Compound	Space group	Theory	Calculated band gap E$_g$ [eV]
Al$_3$BiAsSb	No. 156	r²SCAN+rVV10	0.24